At the LAK on r²SCAN geometries level, a Ga atom (bonded to 4 O; 3.60 Å from the defect) at an O vacancy holding one H (charge +1; as H on metal; the missing O was bonded to 4 In; nearest metals In at 2.2 Å, In at 2.2 Å, In at 2.5 Å, In at 2.6 Å and Ga at 3.6 Å) in amorphous In-Ga oxide (In:Ga = 2:1) (remark: such values missed their lab check; a learned potential made the glass) shows a ⁷¹Ga C_Q of 8.5 MHz.
At the LAK on r²SCAN geometries level, a Ga atom (bonded to 4 O and 1 H; to 5 O without the defect; 1.95 Å from the defect) at an O vacancy holding one H (charge +1; as H on metal; the missing O was bonded to 3 Ga; nearest metals Ga at 1.7 Å, Ga at 2.1 Å, Ga at 3.0 Å, Ga at 3.0 Å and Zn at 3.1 Å) in amorphous Ga-Zn oxide (Ga:Zn = 2:1) (remark: such values missed their lab check; a learned potential made the glass) shows a ⁷¹Ga C_Q of 30.5 MHz.
At the r2SCAN level, a Ga atom (bonded to 5 O; 3.61 Å from the defect) at interstitial H (charge +1; as a hydroxyl; nearest metals Ga at 2.4 Å, Zn at 2.5 Å, Ga at 3.1 Å, Ga at 3.2 Å and Ga at 3.3 Å) in amorphous In-Ga-Zn oxide (In:Ga:Zn = 1:4:1) (remark: such values missed their lab check; a learned potential made the glass; includes a lasting rearrangement of the glass) shows a ⁷¹Ga C_Q of 7.5 MHz and an asymmetry parameter η of the electric field gradient tensor of 0.19.
According to HSE06 on r²SCAN geometries, a Ga atom (bonded to 5 O; 3.03 Å from the defect) at interstitial H (charge -1; as H on metal; nearest metals In at 1.8 Å, Ga at 2.5 Å, Ga at 2.7 Å, Ga at 2.9 Å and Ga at 3.0 Å) in amorphous In-Ga oxide (In:Ga = 1:5) (remark: such values missed their lab check; a learned potential made the glass; usually not the lowest form at this charge) has a ⁷¹Ga C_Q of -17.9 MHz.
At the HSE06 on r²SCAN geometries level, a Ga atom (bonded to 4 O; to 5 O without the defect; 3.47 Å from the defect) at an O vacancy (charge 0; the missing O was bonded to 3 Ga; nearest metals Ga at 1.6 Å, Ga at 1.7 Å, Ga at 1.8 Å, Ga at 3.2 Å and Ga at 3.4 Å) in amorphous Ga2O3 (remark: such values missed their lab check; a learned potential made the glass) shows a ⁷¹Ga C_Q of 27.4 MHz.
According to HSE06 on r²SCAN geometries, a Ga atom (with a share of the trapped electrons; neighbours O at 1.84, 1.89 and 1.94 Å; nearest metal In at 2.74 Å; 1.8 Å from the defect) at an O vacancy (charge 0; the missing O was bonded to 2 In and 1 Ga; nearest metals In at 1.8 Å, Ga at 1.8 Å, In at 2.5 Å, Ga at 3.6 Å and Ga at 3.6 Å) in a-InGaO (In:Ga = 1:2) (remark: such values missed their lab check; a learned potential made the glass) has a ⁷¹Ga C_Q of -16.2 MHz and an asymmetry parameter η of the electric field gradient tensor of 0.77.
At the HSE06 on r²SCAN geometries level, a Ga atom (bonded to 5 O; 2.48 Å from the defect) at an O vacancy holding two H (charge +2; as one H on metal and a hydroxyl; the missing O was bonded to 3 Ga; nearest metals Ga at 1.9 Å, Ga at 2.0 Å, Ga at 2.1 Å, Zn at 3.0 Å and Ga at 3.1 Å) in a-GaZnO (Ga:Zn = 5:1) (remark: such values missed their lab check; a learned potential made the glass) shows a ⁷¹Ga C_Q of 15.3 MHz.
According to HSE06 on r²SCAN geometries, a Ga atom (bonded to 4 O; 3.55 Å from the defect) (the lower in coupling of 2 such) at interstitial H (charge +1; as a hydroxyl; nearest metals Zn at 2.4 Å, Ga at 2.4 Å, Zn at 2.4 Å, Ga at 2.6 Å and Zn at 3.0 Å) in amorphous Ga-Zn oxide (Ga:Zn = 1:1) (remark: such values missed their lab check; a learned potential made the glass) has a ⁷¹Ga C_Q of -9.0 MHz.
According to HSE06 on r²SCAN geometries, a Ga atom (bonded to 4 O; 3.12 Å from the defect) at interstitial H (charge -1; as H on metal; nearest metals Ga at 1.5 Å, Ga at 2.6 Å, Zn at 2.9 Å, Zn at 3.0 Å and Ga at 3.1 Å) in a-GaZnO (Ga:Zn = 1:2) (remark: such values missed their lab check; a learned potential made the glass; usually not the lowest form at this charge; includes a lasting rearrangement of the glass; the sign means little, as η is near 1) has a ⁷¹Ga C_Q of 13.4 MHz.
According to r2SCAN, a Ga atom (bonded to 4 O; to 5 O without the defect; 2.13 Å from the defect) at interstitial H (charge -1; as a hydroxyl; nearest metals Ga at 2.1 Å, Ga at 2.3 Å, In at 2.4 Å, Zn at 2.7 Å and Zn at 3.2 Å) in amorphous indium gallium zinc oxide with an atomic ratio of In:Ga:Zn = 2:3:1 (remark: such values missed their lab check; a learned potential made the glass; the structure isn't a minimum in HSE06; metals trap two of the electrons, and in HSE06 such forms are almost never as stable as charge +1) has a ⁷¹Ga C_Q of 23.8 MHz and an asymmetry parameter η of the electric field gradient tensor of 0.39.
At the LAK on r²SCAN geometries level, a Ga atom (bonded to 4 O; 2.70 Å from the defect) at an O vacancy with one H 3.9 Å away (charge -1; as H on metal; the missing O was bonded to 2 In and 1 Ga; the metals nearest to the vacant site are In at 1.6 Å, In at 2.0 Å, In at 2.9 Å, In at 3.5 Å and Ga at 3.5 Å) in amorphous InGaZnO4 of low density (5.24 g/cm³) (remark: such values missed their lab check; a learned potential made the glass; metals trap two of the electrons, and in HSE06 such forms are almost never as stable as charge +1) shows a ⁷¹Ga C_Q of 8.9 MHz.
At the HSE06 on r²SCAN geometries level, a Ga atom (bonded to 4 O and 1 H; to 4 O without the defect; 1.97 Å from the defect) at interstitial H (charge -1; as H on metal; nearest metals In at 1.8 Å, Ga at 2.0 Å, Zn at 2.0 Å, Ga at 2.8 Å and Ga at 3.1 Å) in amorphous In-Ga-Zn oxide (In:Ga:Zn = 3:2:1) (remark: such values missed their lab check; a learned potential made the glass; usually not the lowest form at this charge) shows a ⁷¹Ga C_Q of 15.2 MHz.
At the LAK on r²SCAN geometries level, a Ga atom (with a share of the trapped electrons; neighbours O at 1.84, 1.94, 2.06 and 2.21 Å; nearest metal In at 2.69 Å; 1.7 Å from the defect) at an O vacancy holding one H (charge -1; as H on metal; the missing O was bonded to 3 In and 1 Ga; nearest metals Ga at 1.7 Å, In at 2.0 Å, In at 2.4 Å, In at 2.7 Å and In at 2.9 Å) in a-InGaO (In:Ga = 1:1) (remark: such values missed their lab check; a learned potential made the glass; the structure isn't a minimum in HSE06; it may ionize in a larger cell; metals trap two of the electrons, and in HSE06 such forms are almost never as stable as charge +1) shows a ⁷¹Ga C_Q of 22.4 MHz and an asymmetry parameter η of the electric field gradient tensor of 0.89.